{"formula": "CdZn₅S₄Te₂", "sg": "P3m1", "xc": "TASK", "hole mass (harmonic mean over directions) [m_e]": 0.365}
{"formula": "LaYNiCu", "sg": "Amm2", "xc": "PBEsol", "volume [Å³/atom]": 21.4}